DFT results

Task: estimate the r²SCAN+rVV10 result for AlEt3 adsorbed on hydroxylated monoclinic HfO2(-111), with 2.3 terminal OH, 2.3 bridging OH and 2.3 H2O per nm² (molecular adsorption, coverage 0.76 nm⁻²) (remark: not checked against measurements; counts from the monomer, though the vapour can be largely dimers; a bond of the surface opens).
Answer: adsorption energy, negative when adsorption is favourable -1.91 eV

Q: What does RPBE//rev-vdW-DF2 give for CO adsorbed on Co/Si-terminated CoSi(100) (remark: the same calculation in rev-vdW-DF2 missed its lab check)?
A: The surface binding energy of the adsorbate, E_b (negative if bound) is -1.72 eV and the E_f [CH4(g)/H2O(g)/H2(g) reference] is 1.00 eV.

Task: estimate the RPBE-D3//r²SCAN+rVV10 result for NH3/a-SiO2 (2.1 OSiMe3 nm⁻², 2.1 OH nm⁻²) (molecular adsorption, coverage 0.69 nm⁻²) (remark: not checked against measurements; distant slab atoms move, so it may depend on the cell's size; one small patch, and a learned potential made the glass; the surface is metastable, as it has a lower form).
Answer: adsorption energy, negative when adsorption is favourable -0.60 eV

Q: What does RPBE-D3//r²SCAN+rVV10 give for SiMe3(NHSiMe3) adsorbed on bare Si0.5Ge0.5(100), with buckled dimers (p(2×2)) (coverage 0.82 per nm², intact) (remark: the same calculation in r2SCAN+rVV10 missed its lab check; one random arrangement of the alloy)?
A: The adsorption energy, negative when adsorption is favourable is -0.59 eV.

Q: What does r²SCAN+rVV10//rev-vdW-DF2 give for CH3CH2CHCH2 adsorbed on the Ru(10-11) surface (remark: the same calculation in rev-vdW-DF2 missed its lab check)?
A: The surface binding energy of the adsorbate, E_b (negative if bound) is -2.06 eV and the formation energy with CH4(g) and H2(g) as reference states is 1.83 eV.

Task: estimate the ωB97M-V//r²SCAN+rVV10 result for AlMe3 adsorbed on GaN(10-10), with one OH on each top Ga and one H on each top N (coverage 1.01 per nm², intact) (remark: not checked against measurements; counts from the monomer, though the vapour can be largely dimers).
Answer: adsorption energy, negative when adsorption is favourable -1.51 eV

Task: estimate the r²SCAN+rVV10 result for CF adsorbed on bare NiAl(110) (coverage 1.08 per nm², intact) (remark: this method missed its lab check; at best metastable, as a reacted form is lower in r2SCAN+rVV10).
Answer: adsorption energy, negative when adsorption is favourable -4.21 eV

Task: estimate the r²SCAN+rVV10 result for Sn(NMe2)4 adsorbed on bare Si(100), with buckled dimers (p(2×2)) (molecular adsorption, coverage 0.85 nm⁻²) (remark: this method missed its lab check; at best metastable, as a reacted form is lower in r2SCAN+rVV10).
Answer: adsorption energy, negative when adsorption is favourable -2.04 eV

Task: estimate the rev-vdW-DF2 result for H2 adsorbed on Si-terminated PtSi(011) (axes b < a < c) (remark: this method missed its lab check).
Answer: surface binding energy of the adsorbate, E_b (negative if bound) -0.05 eV

Q: What does rev-vdW-DF2//r²SCAN+rVV10 give for BMe3 adsorbed on bare α-Al2O3(0001) (molecular adsorption, coverage 0.73 nm⁻²) (remark: not checked against measurements)?
A: The adsorption energy, negative when adsorption is favourable is -0.78 eV.

Q: What does optB88-vdW//rev-vdW-DF2 give for CF4 adsorbed on the Mo(110) surface (remark: the same calculation in rev-vdW-DF2 missed its lab check)?
A: The surface binding energy of the adsorbate, E_b (negative if bound) is -0.20 eV and the E_f [HF(g)/CH4(g)/H2(g) reference] is 2.26 eV.

Task: estimate the rev-vdW-DF2 result for HNMe2 adsorbed on bare cubic TaN(100), distorted (molecular adsorption, coverage 0.65 nm⁻²) (remark: the same calculation in r2SCAN+rVV10 missed its lab check; the thin slab distorts; the surface is metastable, as it has a lower form).
Answer: adsorption energy, negative when adsorption is favourable -1.45 eV

Q: What does rev-vdW-DF2 give for SiI3CH2CHCH2 on the mixed nickel/silicon-terminated NiSi (111) surface (remark: this method missed its lab check)?
A: The surface binding energy of the adsorbate, E_b (negative if bound) is -1.92 eV and the formation energy relative to CH4(g), SiH4(g), HI(g) and H2(g) is -1.12 eV.

Q: What does rev-vdW-DF2 give for SiBrCl3 on Si-terminated TaSi2(10-12) (remark: this method missed its lab check)?
A: The surface binding energy of the adsorbate, E_b (negative if bound) is -0.45 eV and the formation energy relative to HCl(g), SiH4(g), HBr(g) and H2(g) is -3.55 eV.

Q: What does HSE06-D3//r²SCAN+rVV10 give for RuO4 on pristine cubic (bixbyite) In2O3(111) (molecular adsorption, coverage 0.56 nm⁻²) (remark: not checked against measurements; the gap nearly closes, so it's sensitive to the cell and method)?
A: The adsorption energy, negative when adsorption is favourable is -1.03 eV.

Task: estimate the r²SCAN+rVV10 result for (3-dimethylaminopropyl)dimethylindium adsorbed on bare amorphous InGaZnO4 (molecular adsorption, coverage 0.86 nm⁻²) (remark: not checked against measurements; partly dissociated, with a bond stretched by over 18%; one small patch, and a learned potential made the glass; at best metastable, as a reacted form is lower in r2SCAN+rVV10).
Answer: adsorption energy, negative when adsorption is favourable -2.10 eV